Computed values

When TmN (space group Fm-3m, cubic) (under +1.2% shear between [001] and [110]) is calculated with MACE-MPA-0 (machine-learned potential), the strain energy is 0.825 meV/atom and the tangential stress is 1.603 GPa. When Cu2Al2SSe3 (space group C2, monoclinic) is calculated with PET-OMat-S (machine-learned potential), the shear modulus (VRH average) is 30.24 GPa and the modulus of elasticity (Hill average) is 79.11 GPa.